Simulation summary

4H-silicon carbide, P_C-P_Si complex, 4H, q = 0, C site (4 × Si at 1.88–1.90 Å) + Si site (4 × C at 1.88–1.89 Å) / r²SCAN (remark: such values missed their lab check) / initial-state C 1s core-level binding energy shift relative to the pristine crystal, averaged over 2 atoms at 2.2 Å from the defect center (lower value of 2 inequivalent site types at that distance): 0.47 eV / initial-state ΔEB(C 1s) w.r.t. perfect crystal (one atom at r = 2.2 Å from defect center, higher-valued of 2 site types at this r): 0.52 eV / initial-state Si 2p BE shift vs. the perfect crystal (avg. of 2 atoms, 2.8 Å from defect center): -0.03 eV / Si 2p initial-state CLS (binding-energy scale, perfect-crystal reference) of one atom at a distance of 2.9 Å from the defect centre: -0.02 eV / C 1s initial-state CLS (binding-energy scale, perfect-crystal reference) of one atom at a distance of 3.1 Å from the defect centre: 0.08 eV / C 1s initial-state CLS (binding-energy scale, perfect-crystal reference) of one atom at a distance of 3.4 Å from the defect centre: 0.08 eV